First-principles data

compound  system  method  remark  ⁷⁵As isotropic hyperfine coupling constant a_iso [MHz]  ⁷⁵As anisotropic HFCC (A∥ − A_iso)/2 [MHz]
zinc-blende gallium monoarsenide  V(As)–Ga(As), charge +2, spin 1/2, about Cs symmetry, nucleus: As with 4 Ga at 2.39 to 2.47 Å, 3.98 Å from the atom with the most spin, mean of 2 alike  PBEsol on HSE06 geometries  probably depends on the cell's size; the isotropic part lacks core polarization; in a test radical the isotropic part was over 25% off the all-electron value  6.20  5.33